Computed values

Within r2SCAN+SOC, NiSbS (P2₁3) (r2SCAN structure) is found to have a mean Fermi velocity of 3.54 ×10⁵ m/s.

Within DFT (r2SCAN), H interstitial in amorphous In-Ga-Zn-O (In:Ga:Zn = 3:2:1) (charge +1, as a hydroxyl whose O is bonded to Zn at 1.93 Å, Zn at 1.94 Å, with the next O 1.74 Å from H) (remark: a learned potential made the glass; this method's wavenumbers just missed their lab check) is found to have a harmonic O-H stretch wavenumber of 3322 cm-1, a O-H bond length of 0.983 Å and a Bader charge of H of 0.61 e.